Computed values

TASK predicts that V_O + 2H near the interface of a-Al2O3 on bixbyite In2O3(001) (located in bixbyite-type In2O3 at a distance of 2.4 Å from interface 1) (remark: one site in one model; a metastable level in HSE06; the passivant doesn't stay bonded at the defect; a nearby site is lower; a lower state of another sort isn't counted; its depth differs with its charge; the same calculation in HSE06 missed its lab check) has a +4/+3 ionization level above the VBM of bixbyite In2O3 of 2.14 eV.